Computed values

the gas-phase oxidative addition Mo(EtCp)2 + CH3OH → MoH(CH3O)(EtCp)2 was studied in ωB97X-D3(BJ), where its activation entropy at 298 K and 1 bar relative to the separated reactants on the singlet surface equals -194.0 J/(mol K) and its change in zero-point energy on going from the free reactants to the singlet transition state equals -1.4 kJ mol⁻¹.

An O atom (of a hydroxyl; neighbours Zn at 1.90 Å (which has 4 O), Zn at 2.21 Å (5 O), In at 2.30 Å (6 O); H at 0.997 Å; 1.0 Å from the defect) at interstitial H (charge -1; as a hydroxyl; nearest metals Zn at 2.3 Å, Zn at 2.4 Å, Ga at 2.6 Å, Zn at 2.6 Å and In at 3.0 Å) in amorphous In-Ga-Zn-O (In:Ga:Zn = 1:3:6) was studied in DFT (r2SCAN) (remark: not checked against measurements; a learned potential made the glass; metals trap two of the electrons, and in HSE06 such forms are almost never as stable as charge +1; includes a lasting rearrangement of the glass; without the cell's charged background, about 0.2 eV higher per unit of positive charge; with the core hole its sign may differ), where its initial-state ΔBE(O 1s) vs. the O mean in the defect-free film equals -0.35 eV and its initial-state oxygen 1s core-electron binding energy minus that of the same atom without the defect equals -0.46 eV.

Within r²SCAN on r²SCAN+rVV10 geometries, the reaction Si-C + CH3OH → Si-OCH3 + H-C of one molecule with one Si-C bond in amorphous silicon oxycarbide with 9% C and no H (modelled as Si42C10O64) (at one 1.93 Å bond picked as typical, with the attacked Si bonded to 2 O and 2 C, and the leaving C to 4 Si at angles of 109°, 113° and 117° to the bond) (remark: barely checked against measurements; the glass is a bond-switching model; probably about 0.2 eV too low, to judge by coupled cluster on molecules) is found to have a TS energy (relative to the isolated molecule and bare glass) of 3.60 eV.

a single Ti adatom on diamond(111), with one H on each top C atom was studied in r²SCAN+rVV10 (remark: this method missed its lab check on metal adatoms), where its adsorption energy referenced to the isolated gas-phase atom (negative if bound) equals -0.311 eV.